According to rev-vdW-DF2, inward diffusion of H at the Mo(110) surface (1.8 H atoms/nm², from its most stable site on the surface to that up to 2.15 Å deep) has an energy barrier for the entire pathway, neglecting zero-point vibrational energy of 1.46 eV, a zero-point energy (ZPE) contribution to the activation barrier of 0.02 eV and a kinetic prefactor (300 °C) of 8.9e+12 s⁻¹.
According to BEEF-vdW on rescaled rev-vdW-DF2 geometries, oxygen diffusion from below toward the Ru(10-10) surface (absorbed O (up to 2.15 Å deep) to adsorbed, each in its lowest-energy site, 1.4 atoms/nm²) has an energy barrier for the entire pathway, neglecting zero-point vibrational energy of 0.05 eV.
At the ωB97M-V//r2SCAN+rVV10 level, the reaction O-H* + Zr(NEtMe)4 → O-Zr(NEtMe)3* + HNEtMe (first ligand exchange) on hydroxylated monoclinic ZrO2(-111) with 4.5 bridging OH/nm² (1.33 nm² simulation cell) (remark: r2SCAN+rVV10 missed its lab check on barriers) shows an effective energy barrier including the desorption step (largest climb from any state to any later state) of 0.72 eV.
At the RPBE//r2SCAN+rVV10 level, the etch step (*O)2SiF2 + HCl(g) + H2O(g) → (*O)SiClF2 + *OH + H2O(g) (HCl breaking the Si-O back bond, with H2O as the proton's relay) on hydroxylated (0001) surface of α-quartz SiO2 with 9.7 geminal Si-OH groups per nm² (lateral cell size: 1.44 nm²) (remark: r2SCAN+rVV10 missed its lab check on barriers; a better way to the gas may need less; a higher saddle may lie on the way; a lower adsorbed state, with the proton already passed, may exist; the saddle covers only a later part of the step) shows an overall E_a (max. rise from any state to a later one, incl. desorption) of 2.24 eV.